Computed values

The N–vacancy complex (N_C–V_C) in zinc-blende silicon carbide (in its lowest form at each charge) was studied in DD-r2SCAN (remark: not checked against measurements), where its relaxation volume ΔV_rel of the -1 charge state, Fermi energy at the valence band edge equals -1.4 Å³, its relaxation volume in charge state -1 with the Fermi level at the conduction band minimum equals -1.1 Å³, its lowest (most negative or least positive) strain derivative of the formation energy among defect orientations, (001) biaxial tension, charge state -1, Fermi level at the valence band maximum equals -39 meV/%, its maximum dE_f/dε over defect orientations for biaxial tensile strain in the (001) plane, q = -1, EF at the VBM equals 61 meV/%, its minimum ∂E_form/∂ε over orientations, uniaxial tension along [110] with lateral relaxation, charge state -1, Fermi level at Ev equals -109 meV/% and its upper limit over orientations of the formation energy vs. tensile strain slope, uniaxial stress along [110], charge -1, Fermi energy at the valence band edge equals 174 meV/%.

O on S's site next to a vacancy of S in zinc-blende ZnS (space group F-43m) (in the lowest form on its migration path) was studied in DFT-PBEsol (remark: a rival form or path lies close; not checked against measurements), where its relaxation volume ΔV_rel of the 0 charge state equals -37.3 Å³.

Antisite Ni on the Si sublattice in dinickel silicide (space group Pnma) was studied in DFT-r2SCAN, where its relaxation volume in a 144-site supercell equals -0.6 Å³ and its Q_Bader(Ni), antisite equals -0.03 e.

Within DFT-PBEsol, Ru in an interstitial position in boron nitride (space group F-43m) (in the lowest form on its migration path) (remark: not checked against measurements) is found to have a relaxation volume ΔV_rel of the +2 charge state, Fermi energy at the valence band edge of 22.2 Å³ and a relaxation volume in charge state +2 with the Fermi level at the conduction band minimum of 23.1 Å³.

Within DFT-HSE06, Ni in an interstitial position in gallium nitride (in its lowest form at each charge) (remark: not checked against measurements) is found to have a relaxation volume ΔV_rel of the +1 charge state, Fermi energy at the valence band edge of 11.2 Å³, a relaxation volume in charge state +1 with the Fermi level at the conduction band minimum of 17.3 Å³, a change in formation energy per unit tensile biaxial strain in the (001) plane for charge state +1 with the Fermi level at the valence band maximum of -233 meV/%, a minimum ∂E_form/∂ε over orientations, uniaxial tension along [100] with lateral relaxation, charge state +1, Fermi level at Ev of -87 meV/% and an upper limit over orientations of the formation energy vs. tensile strain slope, uniaxial stress along [100], charge +1, Fermi energy at the valence band edge of -63 meV/%.

Within DFT-r2SCAN, the Ge–Si complex (Ge_Al–Si_Al) in aluminum nitride (in its lowest form at each charge) (remark: the pair may not be bound; not checked against measurements) is found to have a relaxation volume ΔV_rel of the +2 charge state, Fermi energy at the valence band edge of -1.8 Å³, a relaxation volume in charge state +2 with the Fermi level at the conduction band minimum of 11.7 Å³, a change in formation energy per unit tensile biaxial strain in the (001) plane for charge state +2 with the Fermi level at the valence band maximum of 253 meV/%, a minimum ∂E_form/∂ε over orientations, uniaxial tension along [100] with lateral relaxation, charge state +2, Fermi level at Ev of 90 meV/% and an upper limit over orientations of the formation energy vs. tensile strain slope, uniaxial stress along [100], charge +2, Fermi energy at the valence band edge of 91 meV/%.

Within DD-r2SCAN, the F–H complex (F_O–H_i) in polar orthorhombic hafnium oxide (space group Pca21) (in its lowest form at each charge) (remark: not checked against measurements) is found to have a relaxation volume ΔV_rel of the 0 charge state of 2.7 Å³, a slope of the defect formation energy versus biaxial strain in the (001) plane (tensile positive) for charge state 0 of -8 meV/% and a slope of defect formation energy vs. axial tensile strain, uniaxial stress in the [100] direction, q = 0 of 11 meV/%.

Within DFT-HSE06, an Y-for-Si substitution in beta-silicon nitride (in its lowest form at each charge) (remark: not checked against measurements) is found to have a relaxation volume ΔV_rel of the -1 charge state, Fermi energy at the valence band edge of 17.4 Å³, a relaxation volume in charge state -1 with the Fermi level at the conduction band minimum of 15.1 Å³, a change in formation energy per unit tensile biaxial strain in the (001) plane for charge state -1 with the Fermi level at the valence band maximum of -363 meV/%, a minimum ∂E_form/∂ε over orientations, uniaxial tension along [100] with lateral relaxation, charge state -1, Fermi level at Ev of -172 meV/% and an upper limit over orientations of the formation energy vs. tensile strain slope, uniaxial stress along [100], charge -1, Fermi energy at the valence band edge of -55 meV/%.

Mg on Zn's site next to a vacancy of Zn in wurtzite ZnO (space group P63mc) (in the lowest form on its migration path) was studied in DFT-HSE06 (remark: a rival form or path lies close; not checked against measurements), where its relaxation volume ΔV_rel of the -2 charge state, Fermi energy at the valence band edge equals 2.0 Å³ and its relaxation volume in charge state -2 with the Fermi level at the conduction band minimum equals -3.2 Å³.

Within r2SCAN (VASP), tin at a substitutional silicon site at the extrinsic stacking fault on the (111) plane in silicon (space group Fd-3m) (charge 0) is found to have a defect relaxation volume away from the fault, in the bulk-like region of 11.7 Å³.

Within DD-r2SCAN, an As-for-O substitution in monoclinic zirconia (space group P21/c) (in its lowest form at each charge) (remark: not checked against measurements) is found to have a relaxation volume ΔV_rel of the +1 charge state, Fermi energy at the valence band edge of 15.7 Å³, a relaxation volume in charge state +1 with the Fermi level at the conduction band minimum of 16.0 Å³, a change in formation energy per unit tensile biaxial strain in the (001) plane for charge state +1 with the Fermi level at the valence band maximum of -224 meV/% and a formation energy strain slope, uniaxial tension ∥ [100], q = +1, EF − E_VBM = 0 of -152 meV/%.

The O self-interstitial in tetragonal rutile tin dioxide (in its lowest form at each charge) was studied in DFT-r2SCAN (remark: not checked against measurements), where its relaxation volume ΔV_rel of the +2 charge state, Fermi energy at the valence band edge equals 7.7 Å³, its relaxation volume in charge state +2 with the Fermi level at the conduction band minimum equals 24.9 Å³, its change in formation energy per unit tensile biaxial strain in the (001) plane for charge state +2 with the Fermi level at the valence band maximum equals -126 meV/%, its minimum ∂E_form/∂ε over orientations, uniaxial tension along [100] with lateral relaxation, charge state +2, Fermi level at Ev equals -46 meV/% and its upper limit over orientations of the formation energy vs. tensile strain slope, uniaxial stress along [100], charge +2, Fermi energy at the valence band edge equals -4 meV/%.

Mn in an interstitial position in bixbyite indium oxide (in the lowest form on its migration path) was studied in DFT-PBEsol (remark: depends on the cell's size; a rival form or path lies close; not checked against measurements), where its relaxation volume ΔV_rel of the +3 charge state, Fermi energy at the valence band edge equals 13.1 Å³ and its relaxation volume in charge state +3 with the Fermi level at the conduction band minimum equals 29.1 Å³.

The N–O complex (N_Ge–O_i) in germanium (in its lowest form at each charge) was studied in DFT-HSE06, where its relaxation volume ΔV_rel of the +1 charge state, Fermi energy at the valence band edge equals -13.2 Å³, its relaxation volume in charge state +1 with the Fermi level at the conduction band minimum equals -5.0 Å³, its lowest (most negative or least positive) strain derivative of the formation energy among defect orientations, (001) biaxial tension, charge state +1, Fermi level at the valence band maximum equals 64 meV/%, its maximum dE_f/dε over defect orientations for biaxial tensile strain in the (001) plane, q = +1, EF at the VBM equals 84 meV/%, its minimum ∂E_form/∂ε over orientations, uniaxial tension along [110] with lateral relaxation, charge state +1, Fermi level at Ev equals -1 meV/% and its upper limit over orientations of the formation energy vs. tensile strain slope, uniaxial stress along [110], charge +1, Fermi energy at the valence band edge equals 76 meV/%.

H in an interstitial position in niobium disilicide (space group P6222) was studied in DFT-r2SCAN, where its relaxation volume in a 243-site supercell equals 2.4 Å³, its distance from the point-defect atom to the closest silicon atom equals 1.86 Å and its Bader charge on the H point-defect atom equals -0.60 e.

Within DFT-HSE06, N in an interstitial position in magnesium oxide (in the lowest form on its migration path) (remark: not checked against measurements) is found to have a relaxation volume ΔV_rel of the +1 charge state, Fermi energy at the valence band edge of 15.0 Å³ and a relaxation volume in charge state +1 with the Fermi level at the conduction band minimum of 25.4 Å³.